crystal	symmetry	theory	Voigt–Reuss–Hill shear modulus [GPa]	E_VRH [GPa]	Poisson's ratio (Voigt–Reuss–Hill average)	vL (polycrystal) [km/s]	S-wave velocity of the polycrystalline material [km/s]	elastic Debye temperature θD [K]
LuCoAl₂	No. 63	PET-OMat-S (machine-learned potential)	46.74	120.6	0.290	4.729	2.572	332.8